Simulation summary

Formula & Symmetry & Case & Theory & Remark & Result \\
\hline
HfZr2Ru3 & P4/mmm & -1.5% uniaxial strain along [001] & AM05 & - & theoretical E$_g$ 0.00 eV \\
InGaN$_2$ (indium gallium nitride) & I$\bar{4}$2d & ε$_{biax}$ = +1% in the (001) plane & DFT (r2SCAN) & - & unit-cell edge length a 4.825 Å; length of lattice vector c 9.259 Å; ρ$_{calc}$ 6.550 g/cc; avg. NN distance r$_{NN}$ 2.016 Å; shortest Ga–X distance (X in the first shell) 1.965 Å; longest center-to-vertex distance in the Ga coordination polyhedron 1.965 Å \\
MgCdZn$_3$S$_5$ (magnesium cadmium zinc sulfide) & R3m & - & hybrid DFT (HSE06) & - & minimum optical phonon frequency ω$_{min}$ at the Γ point (imaginary modes negative) 36.78 cm⁻¹ \\
Sc2CH2 & P-3m1 & +1% biaxial strain in the (0001) plane & WC & - & theoretical E$_g$ 0.00 eV \\
C49 zirconium disilicide & - & -3% uniaxial deformation along [100] & DFT (PBEsol) & - & DOS near E$_F$ (about ±0.2 eV) 0.211 states/eV per atom; strain-induced change in total energy 9.566 meV per atom; applied uniaxial stress (σ > 0 for tension) -6.261 GPa \\
BiSbTe$_2$I$_2$ & Pm & - & DFT (LDA) & - & cell volume per atom 35.3 Å3/atom \\
Lu3SeP2 & Immm & - & DFT (LDA) & - & formation energy per atom -1.74 eV per atom \\
SnPb$_2$O$_4$ (tin lead oxide) & P1 & ε$_{biax}$ = +1.5% in the (001) plane & r2SCAN+SOC & - & theoretical minimum direct band gap 2.291 eV \\
CsRbPb$_2$Cl$_6$ (cesium rubidium lead chloride) & Pmn2$_1$ & - & DFT (PBEsol) & - & cell volume per atom 31.4 Å3/atom \\
vanadium(II) selenide & P6$_3$/mmc & - & DFT (LDA) & not the ground state & magnetic moment per atom 0.91 μB/atom \\
Ca$_2$AlGaSb$_2$O$_{10}$ & C2 & - & r2SCAN+D3(BJ) & doubtful & reciprocal of the direction-averaged inverse hole effective mass 2.204 m0 \\
Ag$_2$GeS$_3$ & Imm2 & - & DFT (LDA) & - & DOS near E$_F$ (about ±0.4 eV) 0.142 states/eV per atom \\
Y-Zr compound YZr$_2$ & R$\bar{3}$m & - & DFT (PBEsol) & - & c-axis resistivity–mean free path product 10.87 10⁻¹⁶ Ω m² \\
SrGeAs2O8 & C2/m & - & CHGNet 0.3.0 (machine-learned potential) & - & minimum optical phonon frequency ω$_{min}$ at the Γ point (imaginary modes negative) -69.53 cm⁻¹ \\
SrSnPbTe3 & Imm2 & on the lattice of CaSnPbTe3 & DFT (PBEsol) & - & theoretical minimum direct band gap 0.935 eV \\
AlBN$_2$ & Pm & +1.5% biaxial strain in (100), no Poisson relaxation & DFT (LDA) & - & strain-induced change in total energy 6.777 meV per atom; ⟨σ$_∥$⟩ (tension positive) 7.978 GPa \\